Relaxed structures from a DFT study of an O vacancy near the interface of amorphous Al2O3 on β-Ga2O3(-201)

They can include metastable forms and reference structures, such as a clean host or a free molecule. Learned potentials proposed many of the starting structures, and made any amorphous part.

A periodic cell (Al96Ga120O323), relaxed in HSE06:
539
Lattice="10.9108 10.5813 0 -10.2616 10.5813 0 0 0 25.3893" pbc="T T T"
Al 0.459 9.938 0.027
Al 0.784 20.522 0.024
Ga -4.62 8.688 0.114
Ga 5.967 8.688 0.114
Ga 3.67 6.662 0.217
Ga 3.994 17.243 0.216
Ga -0.715 2.258 0.349
Ga 1.682 4.239 0.436
Ga -2.431 10.73 0.421
Ga 8.156 10.731 0.42
Ga -0.39 12.837 0.351
Ga 2.006 14.821 0.437
O 3.37 4.858 0.815
O -5.144 6.947 0.77
O 5.443 6.947 0.77
O 3.693 15.44 0.815
O -2.983 9.08 1.024
O 7.604 9.081 1.022
O 0.983 2.672 1.074
O 0.394 5.518 1.067
O -5.826 9.956 1.103
O 4.761 9.957 1.104
O 1.308 13.253 1.075
O 0.718 16.1 1.068
O -2.198 6.135 1.167
O -0.67 11.05 1.173
O 9.916 11.051 1.17
O -6.381 12.492 1.239
O 4.205 12.492 1.24
O -4.058 14.599 1.159
O 6.528 14.599 1.16
O -1.874 16.717 1.167
O 2.609 7.694 1.292
O -0.101 8.495 1.317
O -8.743 10.429 1.317
O 1.844 10.429 1.32
O -3.613 12.017 1.262
O 6.974 12.018 1.261
O 2.933 18.275 1.291
O 0.223 19.077 1.315
O -1.773 3.387 1.415
O -1.448 13.968 1.417
Ga -4.138 5.892 2.011
Ga -3.813 16.473 2.011
Ga -5.927 14.347 2.08
Ga 4.659 14.347 2.081
Ga -1.9 8.031 2.183
Ga -7.374 9.28 2.162
Ga 3.213 9.28 2.164
Ga -8.191 12.187 2.229
Ga 2.396 12.187 2.231
Ga 1.36 17.775 2.25
Ga -1.576 18.613 2.182
Ga 1.036 7.193 2.251
Ga -5.197 11.378 2.415
Ga 5.389 11.378 2.416
Ga -1.211 4.95 2.479
Ga -2.995 13.485 2.479
Ga 7.591 13.484 2.479
Ga -0.887 15.531 2.479
Ga 0.254 10.113 2.627
Ga 0.579 20.694 2.625
O 4.931 5.319 3.112
O -3.475 7.369 3.14
O 7.111 7.37 3.14
O 5.256 15.899 3.112
O 2.756 3.218 3.151
O 3.08 13.8 3.153
O -0.695 6.719 3.263
O -6.949 10.972 3.297
O 3.637 10.972 3.3
O -4.76 13.11 3.334
O 5.827 13.109 3.335
O -0.371 17.3 3.262
O -2.922 4.639 3.362
O 2.072 6.033 3.43
O -6.3 8.189 3.417
O 4.286 8.19 3.418
O 1.48 8.836 3.413
O -1.337 9.458 3.445
O 9.249 9.459 3.443
O -2.598 15.221 3.362
O 2.396 16.614 3.429
O 1.805 19.418 3.411
O 0.617 1.084 3.476
O -4.134 10.258 3.508
O 6.453 10.259 3.508
O 0.942 11.666 3.479
O -0.066 3.931 3.569
O -1.94 12.35 3.601
O 8.646 12.35 3.6
O 0.258 14.513 3.57
Ga 3.782 6.499 3.956
Ga -4.603 8.539 4.012
Ga 5.984 8.54 4.013
Ga 4.106 17.08 3.955
Ga -0.582 2.269 4.149
Ga 1.656 4.361 4.068
Ga 1.98 14.943 4.069
Ga -2.473 10.688 4.157
Ga 8.114 10.688 4.157
Ga -0.258 12.851 4.151
Ga -0.825 6.879 5.137
Ga -0.501 17.46 5.136
Ga -3.02 4.765 5.212
Ga -7.062 11.1 5.157
Ga 3.523 11.1 5.159
Ga -4.878 13.227 5.195
Ga 5.708 13.226 5.196
Ga -2.697 15.347 5.212
Ga 1.385 8.953 5.254
Ga 1.711 19.534 5.252
O -1.316 5.204 5.725
O 0.856 7.276 5.739
O -7.513 9.429 5.744
O 3.073 9.429 5.747
O -5.361 11.538 5.712
O 5.224 11.538 5.714
O -3.183 13.661 5.749
O 7.404 13.66 5.749
O -0.992 15.786 5.725
O 1.182 17.857 5.737
O 1.503 4.485 5.934
O 3.675 6.602 5.864
O -4.715 8.704 5.896
O 5.87 8.704 5.897
O 1.827 15.064 5.934
O 4.001 17.181 5.862
O -0.709 2.388 5.998
O -4.166 5.955 5.959
O -1.968 8.05 5.959
O 0.215 10.162 5.996
O -2.57 10.836 5.998
O 8.016 10.836 5.998
O -8.191 12.291 5.972
O 2.395 12.29 5.977
O -0.385 12.969 6
O -6.027 14.418 5.952
O 4.559 14.416 5.953
O -3.842 16.538 5.958
O -1.644 18.632 5.957
O 0.54 20.743 5.992
Ga 4.858 5.382 6.947
Ga -6.481 8.35 6.94
Ga 4.104 8.351 6.942
Ga 5.182 15.962 6.947
Ga 0.509 1.135 6.987
Ga 2.685 3.252 6.976
Ga -0.293 4.142 6.989
Ga 1.905 6.232 6.958
Ga -3.528 7.488 6.962
Ga 7.059 7.489 6.962
Ga -1.349 9.587 6.992
Ga 9.238 9.588 6.99
Ga -4.326 10.483 6.975
Ga 6.259 10.483 6.976
Ga 0.832 11.716 6.992
Ga -2.152 12.609 7.017
Ga 8.434 12.609 7.017
Ga 3.009 13.832 6.979
Ga 0.031 14.724 6.99
Ga 2.23 16.812 6.957
O 2.527 7.784 7.948
O 2.853 18.366 7.944
O 0.922 2.905 7.995
O -1.855 3.577 8.007
O 3.109 5.028 7.99
O 0.349 5.664 7.997
O -5.305 7.127 7.977
O 5.28 7.128 7.979
O -3.125 9.231 7.993
O 7.461 9.231 7.993
O -5.87 9.896 7.968
O 4.715 9.896 7.971
O -0.944 11.362 8.009
O 9.643 11.361 8.006
O -3.716 12.031 7.998
O 6.87 12.03 8
O 1.244 13.486 7.999
O -1.532 14.159 8.008
O 3.433 15.607 7.99
O 0.673 16.246 7.995
O -2.495 6.423 8.22
O -0.31 8.521 8.226
O -8.712 10.645 8.216
O 1.872 10.644 8.223
O -6.533 12.772 8.21
O 4.052 12.771 8.213
O -4.364 14.902 8.217
O 6.223 14.9 8.216
O -2.171 17.006 8.22
O 0.016 19.104 8.221
Ga -3.006 4.763 8.807
Ga -0.804 6.848 8.796
Ga 1.386 8.961 8.776
Ga -7.017 11.088 8.76
Ga 3.568 11.088 8.766
Ga -4.854 13.229 8.792
Ga 5.731 13.228 8.793
Ga -2.682 15.346 8.807
Ga -0.478 17.431 8.795
Ga 1.713 19.543 8.77
Ga -5.406 7.248 9.847
Ga 5.181 7.25 9.847
Ga 0.8 3.043 9.855
Ga 2.991 5.15 9.861
Ga -3.229 9.358 9.858
Ga 7.358 9.359 9.858
Ga -1.058 11.488 9.867
Ga 9.532 11.486 9.865
Ga 1.12 13.625 9.861
Ga 3.314 15.73 9.862
O 0.318 1.357 10.399
O 2.501 3.468 10.4
O 4.682 5.584 10.432
O -3.715 7.679 10.421
O 6.869 7.683 10.423
O -1.539 9.804 10.414
O 9.047 9.803 10.413
O 0.639 11.937 10.405
O 2.823 14.047 10.402
O 5.008 16.162 10.428
O -0.359 4.232 10.64
O -6.569 8.431 10.622
O 4.017 8.432 10.628
O 1.266 9.083 10.635
O -4.387 10.565 10.617
O 6.196 10.564 10.619
O -7.126 11.215 10.62
O 3.455 11.212 10.627
O -2.213 12.688 10.642
O 8.374 12.683 10.642
O -0.035 14.817 10.644
O 1.596 19.671 10.627
O -3.103 4.886 10.674
O 1.839 6.332 10.675
O -0.908 6.983 10.663
O -4.956 13.349 10.655
O 5.628 13.347 10.657
O -2.781 15.471 10.674
O 2.163 16.914 10.67
O -0.586 17.568 10.658
Ga -5.936 9.977 11.621
Ga 4.648 9.98 11.627
Ga -8.896 10.86 11.62
Ga 1.684 10.859 11.628
Ga -3.773 12.106 11.648
Ga 6.81 12.104 11.646
Ga -1.913 3.652 11.658
Ga 0.266 5.76 11.689
Ga -2.689 6.627 11.714
Ga 2.463 7.869 11.667
Ga -0.495 8.732 11.668
Ga -6.72 12.991 11.662
Ga 3.861 12.993 11.667
Ga -1.587 14.238 11.662
Ga -4.555 15.11 11.713
Ga 6.027 15.109 11.713
Ga 0.59 16.354 11.697
Ga -2.363 17.211 11.712
Ga 2.783 18.452 11.667
Ga -0.163 19.313 11.665
O 0.121 10.29 12.621
O -8.273 12.395 12.623
O 2.309 12.393 12.631
O 0.448 20.88 12.604
O -4.258 6.067 12.699
O -2.058 8.177 12.659
O -7.699 9.612 12.661
O 2.879 9.61 12.67
O -5.523 11.756 12.714
O 5.059 11.754 12.718
O -3.325 13.882 12.739
O 7.257 13.877 12.738
O -6.132 14.543 12.658
O 4.449 14.546 12.658
O -3.936 16.653 12.701
O -1.73 18.76 12.659
O -0.872 2.58 12.841
O -1.462 5.411 12.779
O 0.686 7.536 12.79
O -4.896 8.911 12.835
O 5.685 8.913 12.842
O -2.737 11.027 12.841
O 7.842 11.026 12.842
O -0.546 13.161 12.839
O -1.139 16.007 12.777
O 1.015 18.129 12.779
O 1.301 4.676 12.861
O 1.623 15.262 12.861
O 3.8 17.426 12.947
O 3.466 6.845 12.959
Ga 9.544 11.479 13.338
Ga 0.826 2.996 13.389
Ga 7.371 9.348 13.414
Ga -3.215 9.353 13.417
Ga -1.04 11.483 13.35
Ga 1.148 13.584 13.391
Ga 2.97 5.148 13.459
Ga -5.417 7.272 13.464
Ga 5.164 7.272 13.468
Ga 3.289 15.74 13.459
Al -7.772 9.719 14.43
Al 2.792 9.732 14.438
Al -5.583 11.79 14.519
Al 4.997 11.788 14.523
Al -3.361 13.964 14.538
Al 7.216 13.954 14.534
Al -1.438 5.481 14.603
Al 0.561 7.641 14.604
Al -1.107 16.102 14.603
Al 0.825 18.321 14.625
O -6.12 10.149 14.937
O 4.45 10.149 14.941
O -3.956 12.342 14.997
O 6.629 12.333 15.002
O -2.037 3.859 15.088
O 0.195 5.971 15.121
O -8.935 10.823 15.131
O 1.623 10.825 15.147
O -1.706 14.475 15.073
O 0.52 16.6 15.121
O 0.743 2.894 15.215
O 2.161 8.239 15.162
O 9.413 11.534 15.177
O -1.172 11.561 15.186
O 1.065 13.489 15.217
O -4.586 15.107 15.214
O 5.999 15.102 15.211
O 2.508 18.809 15.152
O 2.884 5.037 15.266
O -2.561 6.665 15.32
O -5.23 7.37 15.309
O 5.345 7.371 15.315
O -3.31 9.488 15.258
O 7.278 9.478 15.258
O 3.21 15.622 15.264
O -2.244 17.274 15.332
O -0.597 8.755 15.407
O -6.723 12.886 15.366
O 3.856 12.884 15.363
Al -4.142 6.061 15.914
Al -3.822 16.645 15.917
Al -8.393 12.285 16.005
Al 2.18 12.293 16.01
Al 10.539 10.316 16.117
Al 7.644 11.239 16.105
Al -2.946 11.26 16.115
Al -6.194 14.476 16.108
Al 4.386 14.476 16.105
Al -0.927 2.711 16.216
Al -5.009 9.053 16.164
Al 5.55 9.052 16.168
Al -0.086 10.36 16.176
Al -0.612 13.324 16.207
Al -2.124 8.292 16.429
Al 1.695 15.759 16.439
Al 1.373 5.159 16.452
Al 8.408 8.31 16.49
Al 2.68 18.882 16.947
Al 2.332 8.319 16.966
O 0.112 1.345 17.102
O -4.614 10.707 17.058
O 5.967 10.702 17.055
O 0.436 11.96 17.122
O 8.308 12.801 17.082
O -2.285 12.853 17.051
O -0.086 4.157 17.184
O -1.864 10.214 17.241
O 8.721 10.161 17.221
O 0.233 14.764 17.179
O 1.503 6.789 17.349
O -3.828 8.08 17.341
O -6.627 9.041 17.253
O 3.944 9.049 17.257
O 2.667 4.189 17.436
O -3.657 5.244 17.391
O 6.73 8.086 17.357
O 2.988 14.769 17.43
O -3.331 15.838 17.397
O 1.843 17.367 17.357
O 1.367 20.016 17.438
O 1.037 9.465 17.455
O -7.659 11.6 17.543
O 2.929 11.614 17.547
O -1.277 7.19 17.709
O -5.161 14.105 17.673
O 5.422 14.099 17.669
O -0.954 17.786 17.709
Al -6.166 10.713 17.91
Al 4.417 10.721 17.914
Al -3.282 13.987 18.081
Al 7.3 13.978 18.082
Al -9.19 10.99 18.272
Al 1.401 11.013 18.285
Al -2.384 5.944 18.359
Al -2.053 16.528 18.367
Al 3.821 4.121 18.734
Al 0.325 7.417 18.695
Al 4.14 14.701 18.729
Al 0.664 18.009 18.691
Al -2.473 11.112 18.822
Al 8.11 11.129 18.811
Al -0.369 4.105 18.913
Al -0.04 14.692 18.909
O -2.121 4.252 18.965
O -1.793 14.839 18.972
Al -3.959 8.268 19.113
Al 6.617 8.273 19.129
O -3.634 12.496 19.161
O 6.941 12.5 19.169
O 0.111 5.743 19.558
O 2.101 7.906 19.629
O 0.432 16.333 19.555
O 2.427 18.488 19.634
O 4.171 5.566 19.675
O -3.11 6.8 19.722
O -5.664 8.34 19.712
O 4.915 8.342 19.719
O -3.042 9.628 19.709
O 7.543 9.636 19.7
O -5.894 11.022 19.66
O 4.687 11.024 19.663
O 4.496 16.144 19.671
O -2.783 17.388 19.724
O 0.455 2.874 19.86
O -0.286 8.584 19.923
O -9.108 10.755 19.944
O -1.129 11.265 19.899
O 9.457 11.269 19.886
O 0.78 13.459 19.859
O 0.041 19.17 19.919
O 1.481 10.759 19.955
O -6.779 13.52 20.001
O 3.804 13.523 20.002
Al 3.602 7.178 20.128
Al 3.932 17.759 20.121
Al -5.046 12.646 20.275
Al 5.532 12.649 20.281
Al 1.932 3.065 20.817
Al 1.226 9.108 20.843
Al -6.176 9.713 20.792
Al 4.404 9.717 20.797
Al 2.254 13.65 20.819
Al 1.552 19.689 20.843
Al -0.068 1.275 20.897
Al -1.531 9.603 20.868
Al 9.055 9.608 20.86
Al 0.256 11.857 20.905
O -4.457 14.298 20.973
O 6.126 14.298 20.978
Al 5.024 5.297 21.347
Al 0.317 5.814 21.306
Al 5.347 15.879 21.347
Al 0.641 16.401 21.304
Al -2.605 6.493 21.396
Al -2.279 17.076 21.398
O 1.659 4.655 21.667
O 1.981 15.24 21.668
O -1.356 5.232 21.837
O -6.498 6.863 21.803
O 4.086 6.861 21.808
O -7.676 9.43 21.763
O 2.908 9.427 21.767
O -1.03 15.816 21.838
O -1.943 8.027 21.921
O 0.009 10.239 21.92
O -1.619 18.613 21.919
O 0.332 20.824 21.913
O 1.562 1.823 21.952
O 0.897 7.311 22.004
O -4.858 12.052 21.971
O 5.72 12.053 21.976
O 1.885 12.409 21.955
O 1.22 17.898 22.004
O -4.184 6.24 22.077
O 6.402 6.242 22.076
O -5.052 9.32 22.083
O 5.534 9.321 22.083
O -1.101 2.207 22.239
O -0.776 12.788 22.243
O -2.446 10.534 22.331
O 8.139 10.539 22.325
Al -4.107 10.646 22.75
Al 6.479 10.648 22.749
O 4.282 4.405 22.768
Al -5.108 7.647 22.822
Al 5.478 7.648 22.824
Al -4.661 13.711 22.761
Al 5.922 13.714 22.765
O 4.604 14.989 22.77
Al -1.706 3.731 22.903
Al -1.38 14.314 22.904
Al 2.641 4.759 23.167
Al -1.002 11.223 23.217
Al 9.583 11.225 23.212
Al 2.962 15.342 23.168
O -3.403 3.693 23.495
O -3.078 14.273 23.493
Al -7.487 9.41 23.553
Al 3.098 9.41 23.556
Al 1.727 1.72 23.675
Al 0.971 7.368 23.734
Al -1.965 8.3 23.666
Al 2.051 12.302 23.678
Al 1.295 17.952 23.734
Al -1.64 18.882 23.665
O -3.674 7.972 23.984
O 6.913 7.973 23.983
O 2.047 3.409 24.145
O -7.216 11.113 24.1
O 3.369 11.113 24.102
O 2.37 13.992 24.147
O 2.19 6.132 24.213
O -0.729 7.044 24.241
O -6.324 8.16 24.184
O 4.262 8.162 24.186
O 2.513 16.715 24.213
O -0.405 17.626 24.241
O 1.523 8.948 24.264
O 1.848 19.532 24.261
O 0.231 1.027 24.357
O -0.85 4.151 24.412
O -1.172 9.726 24.405
O 9.414 9.728 24.401
O 0.556 11.607 24.36
O -4.997 12.993 24.407
O 5.588 12.995 24.41
O -0.526 14.734 24.413
O -4.401 10.496 24.501
O 6.186 10.498 24.501
O -2.006 12.251 24.684
O 8.58 12.252 24.682
Al -5.78 11.55 25.145
Al 4.806 11.55 25.146
Al -3.45 13.453 25.148
Al 7.136 13.453 25.149
Al -1.008 5.66 25.299
Al -0.684 16.243 25.299
